Crystal & Case & Theory & Principal ¹⁴N hyperfine value (smallest in size) [MHz] & Principal ¹⁴N hyperfine value (middle in size) [MHz] & Principal ¹⁴N hyperfine value (largest in size) [MHz] & Core-polarization part of the isotropic ¹⁴N hyperfine coupling [MHz] \\
\hline
beta-Si$_3$N$_4$ & N interstitial (N$_{\mathrm{i}}$), charge 0, spin 1/2, about Cs symmetry, nucleus: N with 3 Si at 1.71 to 1.74 Å, 2.73 Å from the atom with the most spin, mean of 2 alike & hybrid DFT (HSE06) & 4.41 & 4.48 & 6.72 & -0.48 \\